According to r2SCAN+rVV10 with HSE06 band edges, c-BN(110) on a monoclinic HfZrO4(102) [ferroelectric hafnia (210)] substrate, fit 3 has a valence offset (film less substrate) of 1.96 eV and a conduction offset (film less substrate) of 2.03 eV.